Simulation summary

* Sr3Au4Al2 (space group C2/m): PET-OMAD-S (machine-learned potential) lowest optical phonon at the zone centre (negative if imaginary) 47.97 cm⁻¹
* TaW3S2Se6 (space group Pmm2): HSE06 hybrid DFT density of states within about 0.4 eV of the Fermi level 0.247 states/eV per atom
* TiCuAg2S4 (space group I-42m), vanadium-on-Ti substitution, substituted fraction x = 1/4: DFT-LDA density of states within about 0.4 eV of the Fermi level 0.479 states/eV per atom
* CoNb2Si2(010) surface (space group C2/m), film thickness 3.7 Å: PBEsol+DMFT computed band gap 0.0 eV
* Si3GeO8 (space group P-4): HSE06 hybrid DFT median energy of the optical transitions 15.01 eV, energy of mixing from SiO2 and GeO2 in the I-42d structure 9.466 meV/atom
* Al2Ti6P (space group P-62m): r2SCAN meta-GGA density of states within about 0.4 eV of the Fermi level 0.815 states/eV per atom
* Zn4Cu3Ru (space group P4/mmm), Al-on-Zn substitution, substituted fraction x = 1/16: r2SCAN meta-GGA lattice constant a 3.971 Å, lattice constant c 6.457 Å, mean distance from the doped site to its 12 nearest neighbours 2.642 Å, change in volume per atom 0.251 %
* α-Bi2Rh(010) surface, film thickness 13.6 Å: r2SCAN meta-GGA density of states within about 0.2 eV of the Fermi level 0.429 states/eV per atom
* RuAg6Pd2 (space group Immm): SevenNet-l3i5 (machine-learned potential) formation energy 0.2 eV/atom
* NbW3Se8 (space group Pmm2): HSE06+D3(BJ) density of states within about 0.4 eV of the Fermi level 0.194 states/eV per atom
* TlSc3B (space group Pm-3m), neutral Sc vacancy, 35-atom supercell, referenced to the pure elements: r2SCAN meta-GGA formation energy 3.9 eV
* CdSn3Se4 (space group R-3m), (10-10) surface, 3.6 Å film: HSE06 hybrid DFT ionization potential 5.0 eV
* CsTlCu2Cl4 (space group I222), (010) surface, 11.9 Å film: DFT (PBEsol) ionization potential 5.4 eV
* Cu3Co(11-20) surface (space group P-6m2), film thickness 7.5 Å: MACE-MPA-0 (machine-learned potential) surface energy 1.7 J/m2
* La8Ge3AsTe4 (space group R-3m), Se substituting for Te (site 2 of 2), 1 in 8: DFT-LDA density of states within about 0.4 eV of the Fermi level 0.271 states/eV per atom
* Ni2ZrGe3 (space group I4/mmm): PET-OMat-S (machine-learned potential) bulk modulus 130 GPa
* alpha-cristobalite germania, Pb-on-Ge substitution, substituted fraction x = 1/8: DD-RSH-CAM computed widest gap near the Fermi level 6.947 eV, computed gap between filled and empty levels 6.947 eV [observed: undoped GeO2 (amorphous): optical gap 5.63 eV]
* AlGa3N2P2(11-20) surface (space group R3m), film thickness 3.5 Å: DFT-LDA ionization potential 5.9 eV
* SnZnBa(11-20) surface (space group P63/mmc), film thickness 9.3 Å: r2SCAN meta-GGA ionization potential 3.2 eV
* TaZrCrC3(010) surface (space group Imm2), film thickness 8.9 Å: r2SCAN+rVV10 magnetic moment 0.4 μB/atom
* ZrYGe (space group I4/mmm), As-on-Ge substitution, substituted fraction x = 1/10: r2SCAN meta-GGA lattice constant a 4.144 Å, lattice constant c 15.98 Å, mean distance from the doped site to its 9 nearest neighbours 2.995 Å, change in volume per atom -0.344 %
* Al2PAs(110) surface (space group I-42d), film thickness 7.9 Å: HISS computed smallest direct gap 2.555 eV
* CaMg2PBi (space group P3m1): r2SCAN meta-GGA lattice constant a 4.487 Å, lattice constant c 7.343 Å
* GaIrRuV(110) surface (space group F-43m), film thickness 6.4 Å: r2SCAN meta-GGA magnetic moment 0.0 μB/atom